First-principles data

With DFT (r2SCAN), we obtain for the (100) surface of V5Mn6Ga [Immm] a WF of 4.50 eV. Calculations on a (102)-oriented surface of tetragonal Cu3AsTe4 [I-42m, tetragonal] with DFT (r2SCAN) yield a WF of 5.13 eV. With RPBE, we obtain for a (104)-oriented surface of tetragonal intermetallic FeCo4Al3 [P4/mmm, tetragonal] a WF of 4.66 eV. Calculations on a (111)-oriented surface of fluorite-type PtSn2 [Fm-3m, cubic] with DFT (r2SCAN) yield a WF of 4.27 eV. Calculations on a (101)-oriented surface of orthorhombic hafnium diarsenide (HfAs2) [Pnma, orthorhombic] with DFT (r2SCAN) yield a WF of 4.13 eV. With DFT (r2SCAN), we obtain for a (131)-oriented surface of monoclinic zirconium tantalum carbide (ZrTa5C6) [C2/m, monoclinic] a WF of 3.39 eV. Calculations on a (101)-oriented surface of tetragonal intermetallic YCu9Sn2 [P4/mbm, tetragonal] with DFT (r2SCAN) yield a WF of 4.24 eV. With DFT (r2SCAN), we obtain for the (11-21) surface of Ta2N [P-31m] a WF of 4.18 eV. Calculations on the (210) surface of epsilon-Ti2N [P42/mnm] with DFT (PBEsol) yield a WF of 3.92 eV. With DFT (r2SCAN), we obtain for a (131)-oriented surface of monoclinic Sc6Sb5Se [C2/m, monoclinic] a WF of 3.96 eV. With DFT (r2SCAN), we obtain for a (11-20)-oriented surface of hexagonal intermetallic BaPd2Au3 [P6/mmm, hexagonal] a WF of 4.13 eV. Calculations on a (0001)-oriented surface of trigonal magnesium niobium oxide (Mg3Nb6O11) [P-3m1, trigonal] with DFT (r2SCAN) yield a WF of 3.20 eV. With DFT (r2SCAN), we obtain for a (001)-oriented surface of monoclinic cobalt germanide (Co3Ge4) [C2/m, monoclinic] a WF of 4.15 eV. Calculations on a (10-10)-oriented surface of hexagonal intermetallic MnRu3 [P63/mmc, hexagonal] with DFT (r2SCAN) yield a WF of 4.61 eV. Calculations on a (11-24)-oriented surface of hexagonal intermetallic NdZnIn [P63/mmc, hexagonal] with DFT (r2SCAN) yield a WF of 3.56 eV. Calculations on a (010)-oriented surface of orthorhombic vanadium gallium carbide (V5GaC2) [Immm, orthorhombic] with DFT (r2SCAN) yield a WF of 3.62 eV. With r²SCAN+rVV10, we obtain for the (103) surface of BaCuSb2 [P4/nmm] a WF of 3.92 eV. Calculations on a (100)-oriented surface of monoclinic molybdenum nitride (Mo4N3) [C2/m, monoclinic] with DFT (r2SCAN) yield a WF of 5.26 eV. Calculations on a (21-30)-oriented surface of hexagonal rhenium iron silicide (Re3Fe2Si3) [P63/mcm, hexagonal] with DFT (r2SCAN) yield a WF of 4.78 eV. With DFT (r2SCAN), we obtain for a (111)-oriented surface of cubic intermetallic HfZn [Pm-3m, cubic] a WF of 4.00 eV. Calculations on a (201)-oriented surface of monoclinic intermetallic Ti4TaMo [C2/m, monoclinic] with DFT (r2SCAN) yield a WF of 3.55 eV. Calculations on a (123)-oriented surface of orthorhombic copper aluminum silicide (Cu8AlSi2) [Immm, orthorhombic] with DFT (r2SCAN) yield a WF of 4.82 eV. With DFT (r2SCAN), we obtain for a (11-20)-oriented surface of rhombohedral intermetallic HfFe3Co8Ga4 [R-3m, rhombohedral] a WF of 4.56 eV. With DFT (r2SCAN), we obtain for a (210)-oriented surface of L21 Co2HfAl a WF of 3.97 eV.